Simulation summary

Compound	Symmetry	Method	Result
Ir4PtBe7	P4/mmm	PBE	E$_f$ -0.60 eV atom⁻¹
barium gallium telluride (BaGa$_2$Te$_4$)	No. 66	r2SCAN+rVV10	static ε$_r$ 11.1
Ba1 Ca2 F2 Ge1	No. 164	r2SCAN, of the electrons alone, at long wavelengths	RI 2.542; refractive index anisotropy (Δn) 0.172
I2 Lu2 P1	No. 164	phonons alone in PBEsol, at 300 K	electron MFP at 300 K 11.5 nm
thallium barium tungsten oxide (Tl$_2$BaW$_2$O$_8$)	No. 166	HSE06	calculated E$_{gap}$ 5.05 eV
strontium tetrafluoroborate	No. 87	r2SCAN, of the electrons alone, at long wavelengths	refractive index anisotropy (Δn) 0.001; RI 1.306
Ca1 I2 In1 Te1	No. 164	r2SCAN+rVV10	electron effective mass m* 0.26 m_e
indium molybdenum sulfide (In$_2$MoS$_2$)	No. 160	r2SCAN+rVV10	calculated E$_{gap}$ 0.00 eV